orthorhombic Co1 Sb1 Ta5 V1 (space group Pmm2) by r²SCAN+rVV10 → DOS near E_F (about ±0.2 eV) 0.877 states/eV per atom, spin polarization near the Fermi level 27.82 %, maximum local spin moment 1.507 μB